Na$_2$PdH$_4$ [I4/mmm], at 300 K
functional: r2SCAN
median free path of the heat carriers: 12 nm
median speed of heat-carrying phonons: 2.2 km s⁻¹
median τ$_{ph}$ (heat carriers): 5.5 ps